| crystal | case | method | remark | electric quadrupole interaction constant C_Q(⁶⁷Zn) [MHz] |
|---|---|---|---|---|
| amorphous phase of InGaZnO$_4$ (3 K/ps quench) | Zn atom (bonded to 4 O at 1.86 to 2.05 Å), defect-free, melt-quenched sample 7 | LAK on r2SCAN geometries | such values missed their lab check; a learned potential made the glass | -21.9 |